First-principles data

According to r2SCAN, the V-Pd-Pt compound V3PdPt4 [#47] has a main component V_zz of the EFG tensor at Pd of -4.81 ×10²¹ V/m², a (V_xx − V_yy)/V_zz at the Pd site of 0.25, an abs(C_Q) for Pd of 76.8 MHz and a highest ν_NQR(Pd) of 22.8 MHz.